First-principles data

Compound, Case, Functional, Remark, Lower limit of log10 of the uptake rate on oxidised W over that on SiO2 (150 °C), Lower limit of log10 of the uptake rate on oxidised W over that on SiO2 (250 °C), Lower limit of log10 of the uptake rate on oxidised W over that on SiO2 (350 °C), Upper limit of log10 of the uptake rate on oxidised W over that on SiO2 (150 °C), Upper limit of log10 of the uptake rate on oxidised W over that on SiO2 (250 °C), Upper limit of log10 of the uptake rate on oxidised W over that on SiO2 (350 °C)
natively oxidised tungsten (modelled by amorphous WO₃ with 4.1 OH per square nanometre) against amorphous SiO₂ with 4.1 OH per square nanometre, "initial uptake of (1-ethyl-1,4-cyclohexadiene)(ethylbenzene)ruthenium with no inhibitor, precursor partial pressure 10 Pa", transition-state theory on rev-vdW-DF2//r2SCAN+rVV10 (no better than guessing on published processes), "this method missed its lab check on sticking probabilities; first steps on ideal surfaces, not a film's selectivity; one patch of a glass that a learned potential made; the limits are for a further step that takes 1 s or no time; the reference surface relaxed to a lower form; the slab has a lower form; this approach missed its lab check on selectivity; uptake on SiO2 is rough; uptake on oxidised W is rough", -7.0, -5.7, -4.7, 3.6, 5.8, 5.5